Computed values

Calculations on Ni3O4 (C2/m) with r2SCAN+U yield a shear elastic modulus of 61 GPa and an E of 164 GPa. With r²SCAN, we obtain for Co1 Mn7 (#229) a density ρ of 6.61 g/cm^3, an E_compound − E_competing phases of 66 meV atom⁻¹, an atomisation energy per atom of 3.44 eV per atom and a total DOS at the Fermi energy of 0.85 per eV per atom. With r²SCAN, we obtain for dizirconium trioxide (#137) a volume of 11.3 Å³ per atom. Calculations on Bi1 In2 S4 (#126) with r²SCAN yield a density ρ of 4.76 g/cm^3, an E_compound − E_competing phases of 22 meV atom⁻¹ and an atomisation energy per atom of 3.33 eV per atom. Calculations on Nb6C5H (#12) with r²SCAN yield a formation enthalpy of -0.65 eV per atom. Calculations on Cu6 Hf1 I1 Ta1 Te7 (#160) (temperature: 300, bands: hse06, carriers: electrons, doping: 19) with derived from AMSET without the carriers' screening of phonons (r2SCAN's bands fitted to HSE06's, with spin-orbit coupling), and from the phonons' Boltzmann equation (r2SCAN+rVV10) yield a zT_max (n-type, 300 K, calculated κ_lat) of 0.30. Calculations on CaNiC (P42/mmc) with r²SCAN yield a compression modulus of 100 GPa. With r²SCAN, we obtain for the (001) facet of Bi1 O1 Y2 (#129) a work function Φ of 2.46 eV. Calculations on the (111) surface of Tl2CuAuO2 (F222) with r2SCAN+U yield a specific surface energy of 0.29 J m⁻². Calculations on BeO (F-43m) (temperature: 300) with HSE06 yield a lattice thermal cond. κ_latt ∥ c (T = 300 K, HSE06, Boltzmann eq.) of 468.12 W/m·K. In experiments on BeO (P63mc), the thermal conductivity is 220 W/(m K). Calculations on Pb4Te3S (R-3m) (temperature: 600, bands: hse06, carriers: holes, doping: 19) with phonons at Γ and the response to a field (r2SCAN+rVV10) yield an ε_static as supplied to AMSET of 374.2 and an effective polar phonon frequency in energy units of 17 meV. With G0W0@r2SCAN, we obtain for Rh1 Si2 Y1 (#63) (start: r²SCAN) a G0W0 electron lifetime at 2 eV of 9.9 fs, a single-shot GW inelastic MFP of excited electrons at 2 eV of 5.0 nm, a G0W0 quasiparticle lifetime of holes 2 eV below the Fermi level of 6.8 fs, an inelastic scattering length of holes at 2 eV in the G0W0 approximation of 2.4 nm and a single-shot GW inelastic MFP of excited electrons at 5 eV of 1.0 nm.